First-principles data

formula  symmetry  system  functional  remark  net spin on all the Hf atoms [electrons]  net spin on all the N atoms [electrons]  net spin on all the O atoms [electrons]  net spin on all the Zr atoms [electrons]
monoclinic HfO2  P2_1/c, No. 14  nitrogen-zirconium pair (NO–ZrHf), charge state 0, total spin 1/2, O site with CN = 3 (avg. O–Hf 2.08 Å), point group ≈ C1  HSE06 hybrid DFT  this charge is never the stable one  0.01  0.85  0.15  -0.01